Computed values

| Formula | Space group | Case | Method | Remark | Result |
|---|---|---|---|---|---|
| thenardite-type silver sulfate (010) surface | - | 8.5 Å thick | MACE-MPA-0 (machine-learned potential) | - | surface energy σ 0.22 J/m^2 |
| Ti$_3$S$_5$Se | - | neutral Ti monovacancy (next to 6 S) in a sheet, 27-atom cell, chemical potentials of the pure elements | PBEsol | - | E$_f$ 5.66 eV |
| hexagonal Ni$_3$Sn (0001) surface | - | 6.3 Å thick | LDA | - | WF 4.85 eV |
| trigonal InAlPSb | P3m1 | - | PBEsol | without LO-TO splitting | highest phonon wavenumber at q = 0 (without LO–TO splitting) 334 cm^-1 |
| tetragonal MgCd$_2$ZnTe$_4$ | I-4 | - | PET-OMat-S (machine-learned potential) | - | stiffness matrix element C44 20.49 GPa |
| rhombohedral Ti$_2$CO (11-20) surface | R-3m | 4.5 Å thick | PBEsol | - | avg. NN distance r$_{NN}$ 2.067 Å; slab thickness between the outermost nuclei 3.109 Å; shortest interatomic distance 2.024 Å |
| orthorhombic SnPb$_2$S$_3$ (001) surface | Immm | 12.4 Å thick | HSEsol | - | ionisation energy 4.25 eV |
| NbWTe4 | P-6m2 | neutral missing tellurium atom (next to 3 W), 24-atom cell, from the pure elements | rev-vdW-DF2 | - | E$_f$ 3.18 eV |